Simulation summary

formula, system, theory, remark, result
"on Ru(10-15), the step Ru(cyclo-C(CH2CH3)CCHCHCH)(a) → Ru(a) + cyclo-C(CH2CH3)CCHCHCH(a)", -, harmonic transition-state theory on RPBE//rev-vdW-DF2, "an adsorbate's ring lies on the surface, and has nearly left its metal; no saddle, and the path may rise further", log10(kf/s⁻¹) at 200 °C 7.5; log10(kf/s⁻¹) at 300 °C 8.5; log10(kf/s⁻¹) at 400 °C 9.2
reaction Ir(hfac)(a) + O(a) → Ir(CF3C(O)CC(CF3)O)(a) + OH(a) on Ir(100), hfac: hexafluoroacetylacetonate, harmonic transition-state theory on r2SCAN+rVV10//rev-vdW-DF2, the same calculation in rev-vdW-DF2 missed its lab check on barriers, "log10 of the forward rate constant in s⁻¹ at 200 °C, per site at unit coverages 1.7; log10 of the forward rate constant in s⁻¹ at 300 °C, per site at unit coverages 3.8; log10 of the forward rate constant in s⁻¹ at 400 °C, per site at unit coverages 5.3; log10 of the backward rate constant in site⁻¹ s⁻¹ at 300 °C and unit coverages -0.1"
reaction Mo(CH2CHCH2)(Cp)* → Mo(CH2CHCH2)* + (Cp)* on Mo(111), -, harmonic transition-state theory on RPBE//rev-vdW-DF2, "an adsorbate's ring lies on the surface, and has nearly left its metal; DFT didn't follow the whole path", log10(kf/s⁻¹) at 200 °C 2.8; log10(kf/s⁻¹) at 300 °C 4.5; log10(kf/s⁻¹) at 400 °C 5.7
*CH2OH → *HCHO + *H over Rh(100), -, harmonic transition-state theory on r2SCAN+rVV10//rev-vdW-DF2, the same calculation in rev-vdW-DF2 missed its lab check on barriers, log10(kf/s⁻¹) at 200 °C 8.2; log10(kf/s⁻¹) at 300 °C 9.0; log10(kf/s⁻¹) at 400 °C 9.6; log10 of the backward rate constant in site⁻¹ s⁻¹ at 300 °C and unit coverages 2.2
SiH2I2* dissociation into SiH2I* and I* on Si-terminated CoSi2(111) with 5.4 preadsorbed Co atoms per nm², 1.12 nm² surface supercell, harmonic transition-state theory on rev-vdW-DF2, "this method missed its lab check on clean surfaces' barriers; an adsorbed state may be short-lived; it may split as it lands; the saddle has no imaginary mode on a rigid slab; the barrier may be too low, as DFT didn't follow the whole path; an earlier saddle may be higher", log10(kf/s⁻¹) at 200 °C 10.7; log10(kf/s⁻¹) at 300 °C 11.0; log10(kf/s⁻¹) at 400 °C 11.2
elementary step CH3CH(CH2)CH3* + * → CH3C(CH2)CH3* + H* on NiAl(100) with Al termination, -, harmonic transition-state theory on optB88-vdW//rev-vdW-DF2, "the same calculation in rev-vdW-DF2 missed its lab check on barriers; the barrier may be too low, as DFT didn't follow the whole path", log10(kf/s⁻¹) at 200 °C 6.2; log10(kf/s⁻¹) at 300 °C 7.4; log10(kf/s⁻¹) at 400 °C 8.3; log10 of the backward rate constant in site⁻¹ s⁻¹ at 300 °C and unit coverages 3.5
RuH(PF3)3* → Ru(PF3)3* + H* on Al/Ru-terminated RuAl(110), -, harmonic transition-state theory on rev-vdW-DF2, this method missed its lab check on barriers; the saddle has no imaginary mode on a rigid slab, log10(kf/s⁻¹) at 200 °C 12.8; log10(kf/s⁻¹) at 300 °C 12.8; log10(kf/s⁻¹) at 400 °C 12.8; log10 of the backward rate constant in site⁻¹ s⁻¹ at 300 °C and unit coverages 11.1
dissociation of Ni(CH3NC(CH3)NCH2)* into Ni* and CH3NC(CH3)NCH2* on Al-terminated Ni2Al3(10-11), -, harmonic transition-state theory on RPBE//rev-vdW-DF2, the saddle has no imaginary mode on a rigid slab, log10(kf/s⁻¹) at 200 °C 6.2; log10(kf/s⁻¹) at 300 °C 7.3; log10(kf/s⁻¹) at 400 °C 8.1
reaction HI* + O* → OH* + I* on Al/Cu-terminated η2-CuAl(001) (axes b < c < a), -, harmonic transition-state theory on r2SCAN+rVV10//rev-vdW-DF2, the same calculation in rev-vdW-DF2 missed its lab check on barriers, "log10 of the forward rate constant in s⁻¹ at 200 °C, per site at unit coverages 11.8; log10 of the forward rate constant in s⁻¹ at 300 °C, per site at unit coverages 12.0; log10 of the forward rate constant in s⁻¹ at 400 °C, per site at unit coverages 12.2; log10 of the backward rate constant in site⁻¹ s⁻¹ at 300 °C and unit coverages -2.7"
the reaction CF2CCHC(CF2)OH* → CF2CCHC(CF2)O* + H* on Al/Cu-terminated θ-CuAl2(101), -, harmonic transition-state theory on rev-vdW-DF2, this method missed its lab check on barriers, log10(kf/s⁻¹) at 200 °C 9.0; log10(kf/s⁻¹) at 300 °C 9.7; log10(kf/s⁻¹) at 400 °C 10.2; log10 of the backward rate constant in site⁻¹ s⁻¹ at 300 °C and unit coverages 0.9; log10 of the fraction of gas-phase collisions with the surface that lead to reaction at 300 °C 0.0